DFT results

When the reaction SiH3Cl(g) → SiH2Cl* + H* (dissociative adsorption) at the two atoms of one dimer (bare Ge and bare Ge) on otherwise Cl-covered Ge(001)-2×1 (2.56 nm² cell) is calculated with r2SCAN+rVV10 (remark: not checked against measurements), the binding energy before reaction (negative if bound) is -0.62 eV and the energy change on going from the separated reactants to the product is -1.79 eV.
When the etch step (*O)SiF3 + CHF3(g) → *OCHF2 + SiF4(g) (CHF3 breaking the last Si-O back bond; once the site has reacted with 2 HF) on a-SiO₂ with a surface fluorine concentration of 4.1 at./nm² (reaction site: Si, initial bonds to F: 1.56, 1.57 and 1.57 Å, to O: 1.60 Å, bond broken: 1.60 Å, cell area: 1.45 nm²) is calculated with RPBE//r2SCAN+rVV10 (remark: not checked against measurements; one patch of a glass that a learned potential made; one site of one small amorphous model; the surface is metastable, as it has a lower form), the binding energy of the reactant to the surface (negative if bound) is 0.14 eV, the reaction energy ΔE_r (free reactants → free products) is -0.18 eV, the energy of the separated products relative to the separated reactants for the best site found is -0.17 eV and the energy change on forming the adsorbed products from the separated reactants is 0.18 eV.
We ran HSE06-D3(BJ)//r2SCAN+rVV10 with a ωB97M-V cluster correction on the etch step H(g) → H (on the site's neighbour Si), with none of the surface's bonds parted (the first reaction of H• near the Si-Si back bond of (*Si)2SiCl2; once the site has reacted with 1 Cl2) on (2×1) Si₀.₅Ge₀.₅(100) with one chlorine atom chemisorbed on each atom of the surface dimers (near the site: one Si that starts bonded to Si at 2.33, Si at 2.35, Si at 2.35 and Ge at 2.41 Å, 1.22 nm² cell) (remark: not checked against measurements; includes the strain of a crowded layer; one random arrangement of the alloy) and found that its binding energy of the reactant to the surface (negative if bound) is -0.02 eV.
We ran RPBE//r2SCAN+rVV10 on the reaction N-H* + BMe3 → N-BMe2* + CH4 (first ligand exchange) on β-Si3N4(0001) with 6.0 NH2 and 6.0 NH per nm² (1.50 nm² cell) (remark: not checked against measurements) and found that its initial-state adsorption energy ΔE_ads (negative if energetically favourable) is 0.14 eV, its reaction energy after byproduct desorption, relative to the separated reactants is -0.96 eV, its pre-desorption reaction energy E_rxn (vs. separated reactants) is -0.84 eV and its ΔE for desorption of the volatile product is -0.12 eV.
We ran r2SCAN+rVV10 on the reaction GeH4(g) → GeH3* + H* (dissociative adsorption; GeH3 goes to the In atom and H to the P atom) at the two atoms of one dimer (bare In and bare P) on InP(001)-2×4 mixed-dimer surface, clean (calculated in a cell of 2.77 square nanometers) (remark: not checked against measurements) and found that its initial-state adsorption energy ΔE_ads (negative if energetically favourable) is -0.33 eV and its relative energy of the product (non-interacting reactants taken as zero) is -0.89 eV.
When the reaction Ga(CH3)3(g) → Ga(CH3)2* + CH3* (dissociative adsorption; Ga(CH3)2 goes to the N atom and CH3 to the In atom) at two top atoms that face each other across a trough (bare In and bare N) on clean InN(10-10) (1.61 nm² cell) is calculated with rev-vdW-DF2//r2SCAN+rVV10 (remark: not checked against measurements), the binding energy before reaction (negative if bound) is -1.54 eV and the energy change on going from the separated reactants to the product is -1.82 eV.
We ran rev-vdW-DF2//r2SCAN+rVV10 on the etch step *TiF2 + HF(g) → *TiF2-F + H (on 1 F) (HF splitting its H-F bond; once the site has reacted with 2 HF) on bare anatase TiO2(001) (1.28 nm² cell) (remark: not checked against measurements; the surface is metastable, as it has a lower form) and found that its initial-state adsorption energy E_ads (negative values indicate binding) is -0.67 eV.
We ran rev-vdW-DF2//r2SCAN+rVV10 on the etch step SOCl2(g) → Cl (on 1 Si) + SOCl (on 1 Si) (SOCl2 breaking its S-Cl bond) on Si(111)-(2×2) in the adatom/rest-atom reconstruction, adsorbate-free (simulation cell with a 1.54 nm² cross-section parallel to the surface) (remark: not checked against measurements) and found that its initial-state adsorption energy E_ads (negative values indicate binding) is -0.60 eV, its energy change from the separated reactants to the product is -2.77 eV and its net energy change ΔE from infinitely separated reactants to the lowest-energy product structure found for the same dissociation (whether or not bonded as in the equation) is -2.91 eV.
We ran HSE06-D3(BJ)//r2SCAN+rVV10 on the reaction O-H* + Ti(NMe2)4 → O-Ti(NMe2)3* + HNMe2 (first ligand exchange) on hydroxylated monoclinic ZrO₂ (001) with a bridging OH density of 7.5 nm⁻² (calculated in a cell of 1.07 square nanometers) (remark: not checked against measurements; crowded by its periodic images) and found that its initial-state adsorption energy ΔE_ads (negative if energetically favourable) is -1.62 eV.
When the reaction O-Zr(C5H5)(NMe2)2* + H2O → O-Zr(C5H5)(NMe2)(OH)* + HNMe2 (co-reactant's ligand exchange; following O-H* + ZrCp(NMe2)3 → O-Zr(C5H5)(NMe2)2* + HNMe2; the grafted Zr is bonded to two O of the surface) on a-InGaZnO₄ with 6.9 OH/nm² (cell cross-section 1.16 nm² parallel to the surface) is calculated with r2SCAN+rVV10 (remark: not checked against measurements; one patch of a glass that a learned potential made), the binding energy before reaction (negative if bound) is -0.99 eV, the net reaction energy including product desorption, from separated reactants to separated products is 0.56 eV, the overall reaction energy at the best site found, separated reactants to separated products is -0.52 eV, the pre-desorption reaction energy, from separated reactants to adsorbed products is -1.16 eV and the energy cost of desorbing the gaseous product from the surface is 1.71 eV.
We ran rev-vdW-DF2//r2SCAN+rVV10 on the reaction O-H* + AlMe3 → O-AlMe2* + CH4 (first ligand exchange) on hydroxylated β-Ga₂O₃(010) with 5.8 terminal and 5.8 bridging OH/nm² (cell cross-section 1.37 nm² parallel to the surface) (remark: not checked against measurements) and found that its binding energy before reaction (negative if bound) is -1.31 eV, its net reaction energy including product desorption, from separated reactants to separated products is -2.79 eV, its overall reaction energy at the best site found, separated reactants to separated products is -2.86 eV, its pre-desorption reaction energy, from separated reactants to adsorbed products is -2.94 eV and its energy cost of desorbing the gaseous product from the surface is 0.15 eV.
When the ligand transfer F* + Hhfac → hfac* + HF, which hands hfac to a top Ga atom (originally bonded to 5 F) on fivefold site of GaF₃(01-12) (simulation cell with a 2.01 nm² cross-section parallel to the surface) is calculated with rev-vdW-DF2//r2SCAN+rVV10 (remark: not checked against measurements), the initial-state adsorption energy E_ads (negative values indicate binding) is -1.29 eV, the reaction energy ΔE = E(separated products) − E(separated reactants) is -0.61 eV, the energy of the adsorbed product state with respect to the separated reactants is -0.74 eV and the desorption energy of the gaseous reaction product is 0.13 eV.
When the ligand transfer F* + Al(CH3)3 → CH3* + AlF(CH3)2, which hands CH3 to a top Al atom (originally bonded to 2 O and 2 F; already with 1 CH3 in place of as many F) on F-terminated α-Al₂O₃(0001) (10.2 F/nm²) (simulation cell with a 1.37 nm² cross-section parallel to the surface) is calculated with rev-vdW-DF2//r2SCAN+rVV10 (remark: not checked against measurements; the starting surface has a lower form), the initial-state adsorption energy E_ads (negative values indicate binding) is -1.14 eV.
When the etch step *NH + HF(g) → F (on 1 Al) + *NH-H (HF splitting its H-F bond) on fully OH- and H-capped AlN(10-10), with one OH atop each uppermost Al and one H atop each uppermost N (simulation cell with a 0.93 nm² cross-section parallel to the surface) is calculated with rev-vdW-DF2//r2SCAN+rVV10 (remark: not checked against measurements; the surface is metastable, as it has a lower form), the initial-state adsorption energy E_ads (negative values indicate binding) is -0.72 eV and the energy change from the separated reactants to the product is 0.95 eV.
We ran HSE06-D3(BJ)//r2SCAN+rVV10 on the reaction B(C2H5)3(g) → B(C2H5)2* + C2H5* (dissociative adsorption; B(C2H5)2 goes to the N atom and C2H5 to the Ga atom) at two top atoms that face each other across a trough (bare Ga and bare N) on clean GaN(10-10) surface (cell cross-section 1.32 nm² parallel to the surface) (remark: not checked against measurements) and found that its binding energy before reaction (negative if bound) is -1.79 eV and its energy change on going from the separated reactants to the product is -2.04 eV.
We ran RPBE//r2SCAN+rVV10 on the reaction PH3(g) + CH3* → PH2* + CH4(g) (exchange with a surface group; the molecule's H atom bonds to the surface group's C atom, and the rest of the molecule stays on the surface) at a surface Ga atom at the trench's edge on otherwise clean GaAs(001) with the β2(2×4) reconstruction (H on an adjacent As, 2.55 nm² surface cell) (remark: not checked against measurements) and found that its binding energy before reaction (negative if bound) is -0.11 eV, its net reaction energy including product desorption, from separated reactants to separated products is -0.16 eV, its overall reaction energy at the best site found, separated reactants to separated products is -0.67 eV, its pre-desorption reaction energy, from separated reactants to adsorbed products is -0.01 eV and its energy cost of desorbing the gaseous product from the surface is -0.16 eV.